Computed values

Formula, Symmetry, Functional, Hole mass (along b) [m_e], Hole mass (along c) [m_e]
Rb2Li5B7O14, Ama2, r²SCAN, 4.5, 9.2